Simulation summary

Compound	Case	Method	Remark	Result
a-GaZnO (Ga:Zn = 1:2)	O atom (bonded to 2 Ga and 2 Zn at 1.89 to 2.06 Å), quenched sample no. 3, free of defects	r2SCAN with semicore states	such values missed their lab check; a learned potential made the glass	¹⁷O quadrupolar coupling constant C_Q -1.50 MHz
a-InZnO (In:Zn = 2:1)	O atom (bonded to 4 In; 2.84 Å from the defect) at an O vacancy holding one H (charge -1; as H on metal; the missing O was bonded to 3 In; nearest metals In at 1.7 Å, In at 1.9 Å, In at 2.2 Å, In at 3.3 Å and In at 3.7 Å)	LAK on r2SCAN geometries	such values missed their lab check; a learned potential made the glass; it may ionize in a larger cell; metals trap two of the electrons, and in HSE06 such forms are almost never as stable as charge +1	¹⁷O quadrupolar coupling constant C_Q -1.64 MHz
a-InGaO (In:Ga = 2:1)	O atom (bonded to 3 In and 1 Ga; 3.58 Å from the defect) at an O vacancy (charge +2; the missing O was bonded to 3 In and 1 Ga; nearest metals In at 2.3 Å, Ga at 2.4 Å, In at 2.5 Å, In at 3.2 Å and Ga at 3.5 Å)	r²SCAN	such values missed their lab check; a learned potential made the glass	¹⁷O quadrupolar coupling constant C_Q 2.68 MHz; asymmetry parameter η of the electric field gradient tensor 0.84
a-InGaO (In:Ga = 1:5)	O atom (bonded to 3 Ga; 3.46 Å from the defect) at interstitial H (charge -1; as a hydroxyl; nearest metals Ga at 2.3 Å, Ga at 2.8 Å, Ga at 2.8 Å, Ga at 2.8 Å and Ga at 3.2 Å)	LAK on r2SCAN geometries	such values missed their lab check; a learned potential made the glass; the structure isn't a minimum in HSE06; metals trap two of the electrons, and in HSE06 such forms are almost never as stable as charge +1	¹⁷O quadrupolar coupling constant C_Q 4.77 MHz
a-InGaZnO (In:Ga:Zn = 1:4:1)	O atom (bonded to 1 In, 2 Ga and 1 Zn at 1.94 to 2.12 Å), quenched sample no. 8, free of defects	r2SCAN with semicore states	such values missed their lab check; a learned potential made the glass; the sign means little, as η is near 1	¹⁷O quadrupolar coupling constant C_Q 3.83 MHz
glassy Ga₂O₃	O atom (bonded to 3 Ga; 1.94 Å from the defect) at interstitial H (charge +1; as a hydroxyl; nearest metals Ga at 2.3 Å, Ga at 2.4 Å, Ga at 2.7 Å, Ga at 2.7 Å and Ga at 3.0 Å)	r²SCAN	such values missed their lab check; a learned potential made the glass	¹⁷O quadrupolar coupling constant C_Q 4.98 MHz; asymmetry parameter η of the electric field gradient tensor 0.43
a-GaZnO (Ga:Zn = 5:1)	O atom (bonded to 3 Ga; 2.68 Å from the defect) at interstitial H (charge -1; as H on metal; nearest metals Zn at 1.7 Å, Ga at 1.7 Å, Zn at 2.8 Å, Ga at 3.1 Å and Ga at 3.1 Å)	HSE06 on r2SCAN geometries	such values missed their lab check; a learned potential made the glass; usually not the lowest form at this charge	¹⁷O quadrupolar coupling constant C_Q 5.03 MHz
amorphous In-Ga-Zn oxide (In:Ga:Zn = 3:1:1)	O atom (bonded to 1 In, 1 Ga and 1 Zn; 2.40 Å from the defect) at an O vacancy holding two H (charge +2; as one H on metal and a hydroxyl; the missing O was bonded to 1 In and 2 Ga; nearest metals Ga at 1.9 Å, Ga at 2.2 Å, In at 2.8 Å, In at 3.4 Å and In at 3.5 Å)	r²SCAN	such values missed their lab check; a learned potential made the glass	¹⁷O quadrupolar coupling constant C_Q 3.75 MHz; asymmetry parameter η of the electric field gradient tensor 0.86